| crystal | space group | system | theory | remark | ¹⁷O Fermi contact term [MHz] | anisotropic ¹⁷O hyperfine coupling constant b (A∥ = a + 2b) [MHz] | nuclear quadrupole coupling constant of ¹⁷O [MHz] | nuclear quadrupole coupling asymmetry η | spin density integrated over the atom's Voronoi cell [electrons] | site-projected net spin of s character (PAW sphere) [electrons] |
|---|---|---|---|---|---|---|---|---|---|---|
| alpha-Al2O3 | R-3c | tin on the aluminum site, charge 0, spin 1/2, about C3 symmetry, nucleus: O with 4 Al at 1.86 to 2.01 Å, 3.2 Å from the atom with the most spin, mean of 3 alike | DFT-HSE06 | this charge is never the stable one | -7.35 | -1.00 | 2.18 | 0.41 | 0.013 | 0.001 |
| monoclinic HfO2 | P2_1/c | interstitial iron atom, charge 0, spin 1, about C1 symmetry, nucleus: O with 3 Hf at 2.06 to 2.18 Å, 2.52 Å from the atom with the most spin | DFT-HSE06 | - | -10.8 | -2.50 | 1.68 | 0.48 | 0.019 | 0.002 |
| α-quartz SiO2 | P3221 | As on Si's site next to interstitial H, charge +1, spin 1/2, about C1 symmetry, nucleus: O with 2 Si at 1.60 to 1.61 Å, 4.13 Å from the atom with the most spin | DFT-HSE06 | this charge is never the stable one | -5.01 | -2.35 | -5.15 | 0.28 | 0.013 | 0.001 |